HSE06 gives Sc7Ni2Te2 (Imm2) (-1.5% uniaxial strain along [100]) an electronic density of states near the Fermi level (within about 0.4 eV) of 0.583 states/eV per atom, a strain energy of 1.635 meV/atom and a σ (uniaxial, tension positive) of -1.673 GPa.
r2SCAN+rVV10 predicts that Sc5Ge3 (P63/mcm) (+2.4% uniaxial strain along [1-100]) has an electronic density of states near the Fermi level (within about 0.4 eV) of 0.591 states/eV per atom, a strain energy of 6.709 meV/atom and a σ (uniaxial, tension positive) of 4.439 GPa.
LDA gives AgGe2Te3 (C2/c) an electronic density of states near the Fermi level (within about 0.4 eV) of 0.450 states/eV per atom.
MVS predicts that Sc3Ti3FeBiSb (P-62c) has an electronic density of states near the Fermi level (within about 0.4 eV) of 0.590 states/eV per atom, a spin polarisation near the Fermi level of 43.72 % and a max. atomic spin moment m_s of 2.463 μB.
PBEsol gives V2PdAuS4 (P312) (+1% uniaxial strain along [0001]) an electronic density of states near the Fermi level (within about 0.4 eV) of 0.438 states/eV per atom, a strain energy of 1.763 meV/atom and a σ (uniaxial, tension positive) of 3.729 GPa.
PBEsol gives CsCl-type CoSi (Pm-3m) (spins alternating (110) planes) an electronic density of states near the Fermi level (within about 0.4 eV) of 0.830 states/eV per atom, a max. atomic spin moment m_s of 0.000 μB and an energy difference ΔE relative to the calculation started from ferromagnetic (FM) order of 7.57 meV per Co atom.
r2SCAN+D3(BJ) gives W4Te7S (Pm) (+0.75% biaxial strain in the (001) plane) an electronic density of states near the Fermi level (within about 0.4 eV) of 0.239 states/eV per atom, a strain energy of 1.604 meV/atom and a half-trace of the in-plane stress tensor (compression negative) of 1.299 GPa.
HSE06+D3(BJ) predicts that C4N5S3 (P-1) (-1% uniaxial strain along [010]) has an electronic density of states near the Fermi level (within about 0.4 eV) of 0.153 states/eV per atom.